Simulation summary

DFT-PBE gives a 2D sheet of AlN (+1.6% biaxial strain in its plane) an energy relative to the unstrained structure of 12.95 meV per atom and a mean in-plane 2D stress (positive = tensile) of 3.075 N/m. PET-OMAD-S (machine-learned potential) predicts that N$_{2}$SiZn (space group P3m1, no. 156) (remark: without LO-TO splitting) has a maximum zone-center phonon frequency (no LO-TO splitting) of 1004 1/cm. DFT-PBE gives CMo (space group P6$_{3}$/mmc, no. 194) (remark: doubtful: it includes the strain energy of another functional's geometry) a formation energy from the elements of -0.09 eV per atom. In experiments on CMo (simple hexagonal, P-6m2), the formation enthalpy is -8.4 kJ/mol (298 K). rev-vdW-DF2 gives MoSe$_{2}$Te$_{2}$W (space group P3m1, no. 156) (-1.5% biaxial strain in the (0001) plane) a lattice parameter a of 3.366 Å, a c-axis length of 13.69 Å, a density of 8.565 g/cm^3, an average distance from each atom to its closest neighbor of 2.604 Å, a shortest Se nearest-neighbour distance of 2.544 Å and a largest Se–ligand distance in the first coordination shell of 2.551 Å. PBE0 predicts that GaInO$_{6}$Sc$_{2}$ (space group P$\bar{6}$m2, no. 187) has a calculated bandgap energy of 4.71 eV. DFT-PBE predicts that Ru$_{3}$Ta (space group Pm$\bar{3}$m, no. 221) has a lattice parameter a of 3.897 Å, a density of 13.59 g/cm^3, an average distance from each atom to its closest neighbor of 2.756 Å and a shortest Ru nearest-neighbor distance of 2.756 Å. rev-vdW-DF2 gives B$_{2}$NP (space group P$\bar{6}$m2, no. 187) (remark: without LO-TO splitting) a maximum zone-center phonon frequency (no LO-TO splitting) of 1324 1/cm. HSE06@PBE predicts that GeO$_{4}$Si (space group C222$_{1}$, no. 20) (-1% uniaxial strain along [001]) has a calculated bandgap energy of 6.14 eV. MACE-MPA-0 (machine-learned potential) predicts that Al$_{2}$LaO$_{6}$Sc (space group P4/mmm, no. 123) has an atomic volume of 10.4 Å3/atom. HSE06@PBE predicts that HfO$_{6}$SnSr$_{2}$ (space group P4/mmm, no. 123) (at 16 GPa) has a calculated lowest direct bandgap of 5.520 eV. DFT-PBE gives CSi$_{6}$Sn (space group P$\bar{4}$2m, no. 111) (+2.25% uniaxial strain along [001], other dimensions held) an energy relative to the unstrained structure of 4.121 meV per atom and a σ$_{uniaxial}$ (tensile > 0) of 3.072 GPa. PET-OMat-S+D3(BJ) (machine-learned potential) gives MgO$_{5}$Zn$_{4}$ (space group I$\bar{4}$m2, no. 119) an atomic volume of 12.1 Å3/atom.